Computed values

bimolecular oxidative-addition reaction between Ir(CH2CHCH2)(CO)2(g) and H2O(g) producing IrH(CH2CHCH2)(OH)(CO)2(g)
functional: ωB97M-V//ωB97X-D3(BJ)
remark: this method missed its lab check on activation energies
ΔH‡(298 K) relative to separated reactants on the singlet surface: 142.6 kJ mol⁻¹

the gas-phase ligand exchange PtH(MeCp)(CH3)2 + BH3 → PtH2(MeCp)(CH3) + BH2CH3
functional: ωB97M-V//ωB97X-D3(BJ)
remark: not checked against measurements; a lower saddle may exist
ΔH‡(298 K) relative to separated reactants on the singlet surface: 68.5 kJ mol⁻¹

vapour-phase ligand metathesis Pt(CH3)2(1,5-C8H12) + TiCl4 → Pt(CH3)Cl(1,5-C8H12) + Ti(CH3)Cl3, cod: 1,5-cyclooctadiene
functional: PW6B95-D3(BJ)//ωB97X-D3(BJ)
remark: not checked against measurements
ΔH‡(298 K) relative to separated reactants on the singlet surface: 47.4 kJ mol⁻¹

vapor-phase conversion of Ti(CH3)Cl3 and SiH(CH3)3 into TiHCl3 and Si(CH3)4 by exchange of ligands
functional: ωB97M-V//ωB97X-D3(BJ)
remark: not checked against measurements
ΔH‡(298 K) relative to separated reactants on the singlet surface: 120.3 kJ mol⁻¹

the gas-phase ligand exchange SiH2(CH3)(N(CH3)2) + BH3 → SiH3N(CH3)2 + BH2CH3
functional: ωB97M-V//ωB97X-D3(BJ)
remark: not checked against measurements
ΔH‡(298 K) relative to separated reactants on the singlet surface: 24.6 kJ mol⁻¹

protolytic elimination of HCl from Mo(OH)2Cl2 + H2O to form Mo(OH)3Cl in the gas phase
functional: r²SCAN-D4//ωB97X-D3(BJ)
remark: the same calculation in ωB97M-V missed its lab check on activation energies; the saddle lies below the separated products
enthalpy barrier at 298 K with respect to the free reactants on the triplet potential energy surface: -20.2 kJ mol⁻¹

abstraction MoO2F2(g) + SiCl3(g) → MoO2F(g) + SiCl3F(g)
functional: CCSD(T)//ωB97X-D3(BJ)
remark: the same calculation in ωB97M-V missed its lab check on activation energies; its basis overbinds saddles with such heavy atoms, so the barrier is probably too low
doublet TS enthalpy relative to isolated reactants (T = 298 K): 3.4 kJ mol⁻¹

gas-phase silylation Ni(tmeda)Cl2 + SiH2Cl2 → Ni(SiHCl2)(tmeda)Cl + HCl, tmeda: tetramethylethylenediamine
functional: ωB97M-V//ωB97X-D3(BJ)
remark: not checked against measurements; spin-contaminated
ΔH‡(298 K) relative to separated reactants on the singlet surface: 137.3 kJ mol⁻¹

gas-phase reaction Ir(Me-amd)(CO)2 + SiH2Cl2 → IrH(Me-amd)(SiHCl2)(CO)2, Me-amd: N,N'-dimethylacetamidinate
functional: PBE0-D3(BJ)//ωB97X-D3(BJ)
remark: the same calculation in ωB97M-V missed its lab check on activation energies
ΔH‡(298 K) relative to separated reactants on the singlet surface: 16.6 kJ mol⁻¹

gas-phase ligand redistribution reaction SiH(CH3)2(N(CH3)2) + BH3 → SiH2(CH3)(N(CH3)2) + BH2CH3
functional: PW6B95-D3(BJ)//ωB97X-D3(BJ)
remark: not checked against measurements
ΔH‡(298 K) relative to separated reactants on the singlet surface: 23.8 kJ mol⁻¹

gas-phase abstraction Rh(C5H4Et)(CO)2 + NH2 -> Rh(cyclo[C(CH2CH2)CHCHCHCH])(CO)2 + NH3
functional: r²SCAN-D4//ωB97X-D3(BJ)
remark: the same calculation in ωB97M-V missed its lab check on activation energies
doublet TS enthalpy relative to isolated reactants (T = 298 K): 8.9 kJ mol⁻¹

protolytic elimination of CH4 from Ga(CH3)2(NH2) + NH3 to form Ga(CH3)(NH2)2 in the gas phase
functional: ωB97M-V//ωB97X-D3(BJ)
remark: this method missed its lab check on activation energies
ΔH‡(298 K) relative to separated reactants on the singlet surface: 92.0 kJ mol⁻¹